Simulation summary

Formula; Symmetry; Case; Functional; Remark; ⁶⁹Ga isotropic hyperfine coupling [MHz]; Axial hyperfine coupling constant b of ⁶⁹Ga (with A∥ = a + 2b) [MHz]
wurtzite GaN; P6_3mc, hexagonal; complex of an As-on-N substitution and a Ca-on-Ga substitution, charge 0, spin 1/2, about C3v symmetry, nucleus: Ga with 4 N at 1.92 to 2.02 Å, 5.06 Å from the atom with the most spin, mean of 3 alike; DD-PBE0 on HSE06 geometries; the isotropic part lacks core polarization; -4.84; 1.08
beta-Ga2O3; C2/m, monoclinic; complex of a N-on-O substitution and a S-on-O substitution, charge 0, spin 1/2, on the O site with 3 Ga at a mean 1.91 Å and the O site with 3 Ga at a mean 1.87 Å, about C1 symmetry, nucleus: Ga with 4 O at 1.83 to 1.86 Å, 3.29 Å from the atom with the most spin; PBEsol on HSE06 geometries; "this charge is never the stable one; the isotropic part lacks core polarization"; -11.4; 0.47